Calculations on ordered Ta0.5Nb0.5Mo4 (space group Cmmm) (+2% biaxial strain in the (001) plane) with MACE-MPA-0 (machine-learned potential) (remark: without LO-TO splitting) yield a top optical phonon of 239 cm-1. With hybrid DFT (HSE06), we obtain for AlGaIn4N6 (space group Pm) (-1% uniaxial strain along [100]) (remark: without LO-TO splitting) a top optical phonon of 694 cm-1. With HSE06+D3, we obtain for Ga3InSTe3 (space group P3m1) (remark: without LO-TO splitting) a top optical phonon of 291 cm-1. With HSEsol, we obtain for CaCu5-type Pt5Sr (remark: without LO-TO splitting) a top optical phonon of 222 cm-1. With PET-OMAD-S (machine-learned potential), we obtain for Ag2BeSiTe4 (space group I-42m) (remark: without LO-TO splitting) a top optical phonon of 450 cm-1. With DFT (PBEsol), we obtain for As2Ba2Mg2O (space group I4/mmm) (remark: without LO-TO splitting) a top optical phonon of 381 cm-1. With hybrid DFT (HSE06), we obtain for Zr2Si (dizirconium silicide) (space group I4/mcm) (+1.6% biaxial strain in the (001) plane) (remark: without LO-TO splitting) a top optical phonon of 325 cm-1. Calculations on Al2InP3 (space group P6_322) (-1.2% biaxial strain in the (10-10) plane) with DFT (PBEsol) (remark: without LO-TO splitting) yield a top optical phonon of 349 cm-1. Calculations on Nb2WAl3 (space group R-3m) with hybrid DFT (HSE06) (remark: without LO-TO splitting) yield a top optical phonon of 562 cm-1. With DFT (PBEsol), we obtain for Zr3N2 (space group R-3m) (+2.4% uniaxial strain along [1-100], other dimensions held) (remark: without LO-TO splitting) a top optical phonon of 476 cm-1. With DFT (r2SCAN), we obtain for InN6Sc2Y3 (space group Cmmm) (remark: without LO-TO splitting) a top optical phonon of 558 cm-1. Calculations on Br6CsGeSb (space group P312) with r2SCAN+D3(BJ) (remark: without LO-TO splitting) yield a top optical phonon of 192 cm-1.